Computed values

A neutral vacant aluminum site in AlKO4Si (I-4) (28-atom cell, from the pure elements) was studied in PET-OMat-S+D3(BJ) (machine-learned potential), where its defect formation energy equals 13.28 eV.

A neutral vacant calcium site (site 1 of 3) in Ca5MnSe6 (C2/m) (36-atom cell, from the pure elements) was studied in HSE06 (remark: doubtful: it includes the strain energy of another functional's geometry), where its defect formation energy equals 6.60 eV.

A neutral O vacancy (site 2 of 3) in K2TaNbO6 (Imm2) (30-atom cell, from the pure elements) was studied in r²SCAN, where its defect formation energy equals 6.23 eV.

Within MACE-MPA-0 (machine-learned potential), a neutral vacant copper site in L21 CuNi2Sb (32-atom cell, from the pure elements) is found to have a defect formation energy of 0.16 eV.

A neutral vacant strontium site in H6PtSr2 (Cmce) (36-atom cell, from the pure elements) was studied in r²SCAN (remark: doubtful), where its defect formation energy equals 6.85 eV.

Within r²SCAN, neutral niobium on the titanium site (site 1 of 2) in C5Nb2Ti3 (C2/m) (30-atom cell, from the pure elements) is found to have a defect formation energy of 0.75 eV.

Neutral phosphorus on the manganese site in MnPSr (P4/nmm) (24-atom cell, from the pure elements) was studied in GGA-PBEsol (remark: doubtful), where its defect formation energy equals 2.07 eV.

A neutral Ag vacancy (site 2 of 4) in Ag9In2Bi (P4/mmm) (24-atom cell, from the pure elements) was studied in GGA-PBEsol, where its defect formation energy equals 0.74 eV.

A neutral vacant platinum site in FePtSb2Zr2 (I-42d) (24-atom cell, from the pure elements) was studied in GGA-PBEsol, where its defect formation energy equals 2.44 eV.

A neutral hydrogen interstitial defect in Al2BaGa2Sr (P4mm) (24-atom cell, from the pure elements) was studied in r²SCAN, where its defect formation energy equals -0.49 eV.

A neutral vacant arsenic site in AlAsB2P2 (Cmc21) (72-atom cell, from the pure elements) was studied in SCAN+rVV10 (remark: doubtful: it includes the strain energy of another functional's geometry), where its defect formation energy equals 3.40 eV.

A neutral vacant manganese site (next to 11 Mn and 1 Si) in Mn8Si (I4/mmm) (27-atom cell, Mn-rich) was studied in GGA-PBEsol (remark: doubtful), where its defect formation energy equals 2.40 eV.

Within GAM, a neutral native scandium interstitial in NiScSi3 (Cmmm) (50-atom cell, from the pure elements) (remark: doubtful: it includes the strain energy of another functional's geometry) is found to have a defect formation energy of -1.16 eV.

Within mBEEF, a neutral vacant tellurium site (site 3 of 3) in SeSn4Te3 (P2/c) (32-atom cell, from the pure elements) (remark: doubtful: it includes the strain energy of another functional's geometry) is found to have a defect formation energy of 1.30 eV.

Within r²SCAN, a neutral vacant aluminum site (5-fold site) in Al6PtSr (P4/mmm) (32-atom cell, from the pure elements) (remark: doubtful) is found to have a defect formation energy of 1.36 eV.

Within r2SCAN+SOC, a neutral lithium interstitial defect in Hf2SeTe3 (P-3m1) (36-atom cell, from the pure elements) (remark: doubtful: it includes the strain energy of another functional's geometry) is found to have a defect formation energy of -1.27 eV.

A neutral vacant tantalum site in NbP2Si2Ta (P4mm) (24-atom cell, from the pure elements) was studied in r²SCAN, where its defect formation energy equals 4.44 eV.

Within MACE-MPA-0 (machine-learned potential), neutral copper on the zinc site in CuTi3Zn2 (P4/mmm) (24-atom cell, from the pure elements) is found to have a defect formation energy of 0.36 eV.

A neutral vacant magnesium site (4-fold site) in Al4Mg5Zn4 (P-1) (26-atom cell, from the pure elements) was studied in HSE06 (remark: doubtful: it includes the strain energy of another functional's geometry), where its defect formation energy equals 0.74 eV.

Within optB88-vdW, a neutral Sn interstitial in Sn2GeS3Se3 (P3m1) (36-atom cell, from the pure elements) (remark: doubtful) is found to have a defect formation energy of -0.59 eV.

A neutral H interstitial in K3NaZn2Sn2 (Pm) (32-atom cell, from the pure elements) was studied in PBEsol+D3(BJ) (remark: doubtful: it includes the strain energy of another functional's geometry), where its defect formation energy equals 0.26 eV.

Neutral indium on the phosphorus site (next to 2 Al and 2 In) in Al2In2N3P (Pm) (32-atom cell, from the pure elements) was studied in vdW-DF-cx (remark: doubtful: it includes the strain energy of another functional's geometry), where its defect formation energy equals 2.40 eV.

Within vdW-DF3-opt1, a neutral Li interstitial in Na5H4F (R-3m) (40-atom cell, from the pure elements) (remark: doubtful: it includes the strain energy of another functional's geometry) is found to have a defect formation energy of 2.16 eV.

A neutral vacant zinc site (12-fold site) in LaPt4Zn6 (P-6m2) (33-atom cell, from the pure elements) was studied in N12 (remark: doubtful: it includes the strain energy of another functional's geometry), where its defect formation energy equals 1.84 eV.